According to DFT-HSE06, an yttrium-for-barium substitution in tetragonal BaZrO3 [No. 140] (substitution level 1/8) has a substitutional energy of 1.70 eV.

At the r2SCAN+SOC level, a vanadium-for-tungsten substitution (site 3 of 4) in tetragonal Ta2W3 [No. 123] (substitution level 1/24) (remark: doubtful: it includes the strain energy of another functional's geometry) shows a substitutional energy of 0.14 eV.

According to SCAN+rVV10, a carbon-for-nitrogen substitution (next to 4 Sc and 2 Y) in monoclinic Y2Sc5AlN8 [No. 12] (substitution level 1/16) (remark: doubtful: it includes the strain energy of another functional's geometry) has a substitutional energy of 4.25 eV.

At the MS1 level, Ga substituting for Si (6-fold site) in HfGe2Si3N8 [C2/m] (1 in 6) (remark: doubtful: it includes the strain energy of another functional's geometry) shows a substitutional energy of 2.73 eV.

According to DFT-PBEsol, a platinum-for-niobium substitution (7-fold site) in tetragonal Nb5Se4 [No. 87] (substitution level 1/15) has a substitutional energy of 1.44 eV.

According to DFT-PBEsol, a tin-for-arsenic substitution in hexagonal SrRh6GeAs3 [No. 187] (substitution level 1/9) has a substitutional energy of 0.53 eV.

At the SevenNet-l3i5 (machine-learned potential) level, La substituting for Sr in SrTi4O8 [R-3m] (1 in 4) shows a substitutional energy of -0.50 eV.

At the DFT-r2SCAN level, a phosphorus-for-tellurium substitution (4-fold site) in rhombohedral Rh3Te8 [No. 148] (substitution level 1/24) shows a substitutional energy of 0.25 eV.